Ag(001) on CeO2(110) (fluorite structure) by r2SCAN+rVV10 => spacing 2.47 Å
NiAl (110)/Hf-terminated SrHfO₃ (101) stack by r2SCAN+rVV10 => spacing 2.09 Å
Ir(111) on CaO(110) (rock salt structure) by r2SCAN+rVV10 => spacing 2.34 Å
In (101)/NaTaO₃ (120) stack by r2SCAN+rVV10 => spacing 2.32 Å